YMgScS4(110) surface (Imma, no. 74)
functional: DFT-r2SCAN
remark: may be polar
surface energy: 0.78 J/m2

Ta2ZnAl5(101) surface (P4/mmm, no. 123)
functional: DFT-r2SCAN
surface energy: 2.07 J/m2

ZnAl2SiN4(001) surface (P21, no. 4)
functional: DFT-r2SCAN
surface energy: 2.14 J/m2

RhIr3O8(310) surface (Cmmm, no. 65)
functional: DFT-r2SCAN
surface energy: 2.00 J/m2

Ba3Sc2Ir2O12(210) surface (Pn-3m, no. 224)
functional: DFT-r2SCAN
surface energy: 1.27 J/m2

Ag3Cd3In (Ama2), (100) surface
functional: DFT-PBEsol
surface energy: 0.68 J/m2

Mg2Ga (Pnma), (210) surface
functional: DFT-r2SCAN
surface energy: 0.68 J/m2

CdZnAs4(102) surface (Pc, no. 7)
functional: r²SCAN+rVV10
surface energy: 0.64 J/m2

Ta4PtP(100) surface (P4/mcc, no. 124)
functional: DFT-r2SCAN
surface energy: 2.45 J/m2

Ga4SnSb3(112) surface (I-42m, no. 121)
functional: DFT-r2SCAN
surface energy: 0.57 J/m2

Ag6Sn3Ge3Si4P12 (Cm), (101) surface
functional: r²SCAN+rVV10
remark: may be polar
surface energy: 1.03 J/m2

Cs12Li5AuTa6O24(401) surface (Cm, no. 8)
functional: DFT-r2SCAN
surface energy: 0.25 J/m2